Formula, Symmetry, System, Theory, DOS within ~0.4 eV of E_F [states/eV per atom]
MgPd14Sb, "P4/mmm, No. 123", "Cd dopant on a Pd site (CdPd) (site 1 of 5), 1/28 substitution", OFR2, 1.060